Simulation summary

When F_i in cubic scandia is calculated with DD-RSH-CAM (remark: the guest may have taken a host atom's site; this charge state isn't settled), the distance from the F atom to its nearest neighbour, Sc (charge +3) is 2.12 Å.